First-principles data

Task: estimate the r2SCAN meta-GGA result for monoclinic Y₆AgAl₃ (P2₁/m, no. 11).
Answer: nearest neighbours (Y–Ag) 2.95 Å and nearest neighbours (Y–Al) 3.01 Å

Q: What does r2SCAN meta-GGA give for monoclinic Zn₈Ga₂Al (C2/m, no. 12)?
A: The interband ε2 (0.5 eV) is 102, the interband ε2 (0.75 eV) is 81, the interband ε2 (1 eV) is 55, the interband ε2 (1.25 eV) is 43, the interband ε2 (1.5 eV) is 37 and the interband ε2 (2 eV) is 31.

Q: What does r2SCAN+U give for NiMnTaO6 (P42nm)?
A: The nearest neighbours (Mn–O) is 1.87 Å, the nearest neighbours (Ni–O) is 1.92 Å and the nearest neighbours (Ta–O) is 1.96 Å.

Task: estimate the r2SCAN meta-GGA result for tetragonal ErZn₁₂ (I4/mmm, no. 139).
Answer: elastic constant (C11) 201 GPa, elastic constant (C12) 38.0 GPa, elastic constant (C13) 60.5 GPa, elastic constant (C33) 151 GPa, elastic constant (C44) 63.8 GPa and elastic constant (C66) 50.8 GPa

Task: estimate the r2SCAN meta-GGA result for Y11Nb3O24 (P1).
Answer: elastic constant (C44) 64.2 GPa, elastic constant (C55) 72.5 GPa, elastic constant (C66) 77.6 GPa, elastic constant (C14) -4.9 GPa, elastic constant (C15) 2.0 GPa and elastic constant (C16) 5.8 GPa

Task: estimate the r2SCAN+rVV10 result for hexagonal Na₆MnSe₄ (P6₃mc, no. 186).
Answer: formation energy -1.22 eV per atom

Task: estimate the r2SCAN meta-GGA result for cubic Mo₃PtN (Pm-3m, no. 221).
Answer: mean Bader charge (Mo) 0.98 e, mean Bader charge (Pt) -1.28 e and mean Bader charge (N) -1.65 e

Task: estimate the r2SCAN+rVV10 result for monoclinic RbCr₃Te₅ (C2/m, no. 12).
Answer: formation energy -0.63 eV per atom

Task: estimate the r2SCAN meta-GGA result for tetragonal HfNi₁₂Zn₂Ga (P4/mmm, no. 123).
Answer: magnetisation 0.25 T and spin polarisation at Fermi level -65 %

Task: estimate the r2SCAN meta-GGA result for cubic EuS (Pm-3m, no. 221).
Answer: nearest neighbours (Eu–S) 3.10 Å

Q: What does r2SCAN meta-GGA give for triclinic Ba₂B₁₀O₁₇ (P-1, no. 2)?
A: The hole mass (at 15° from the normal to the bc plane) is 5.5 m_e, the hole mass (at 11° from c) is 8.2 m_e and the hole mass (at 22° from [11−1]) is 12 m_e.

Task: estimate the r2SCAN+rVV10 result for the 151Eu Mössbauer parameters of hexagonal EuAgSb (P6₃/mmc, no. 194).
Answer: isomer shift against EuF3 (Eu) -11.3 mm/s, quadrupole coupling (Eu) 0.96 mm/s, field gradient Vzz (Eu) 0.76 ×10²¹ V/m² and field gradient's asymmetry (Eu) 0.00

Task: estimate the r2SCAN meta-GGA result for Hf3Ni12Sn (P4/mmm).
Answer: plasma frequency 2.11 eV, rms Fermi velocity 4.62 ×10⁵ m/s, resistivity times mean free path 53.7 ×10⁻¹⁶ Ω m², lowest plasma frequency 1.47 eV, highest plasma frequency 2.37 eV and resistivity times mean free path along best axis 40.8 ×10⁻¹⁶ Ω m²

Q: What does r2SCAN meta-GGA give for hexagonal Ta₄GeSiC₂ (P-6m2, no. 187)?
A: The states at the Fermi level per eV per atom of its element (Ta 5d) is 0.40, the states at the Fermi level per eV per atom of its element (Ge 4s) is 0.031, the states at the Fermi level per eV per atom of its element (Ge 4p) is 0.27, the states at the Fermi level per eV per atom of its element (Si 3p) is 0.20 and the states at the Fermi level per eV per atom of its element (C 2p) is 0.083.

Task: estimate the r2SCAN+rVV10 result for monoclinic Ba₂HgNpS₆ (P2₁/c, no. 14).
Answer: sizes of spin moments (with spin-orbit coupling, Np) 1.51 μB

Q: What does r2SCAN meta-GGA give for rhombohedral Li₄Pu₃AsS₈ (R-3m, no. 166)?
A: The magnetic moment is 0.94 μB per atom.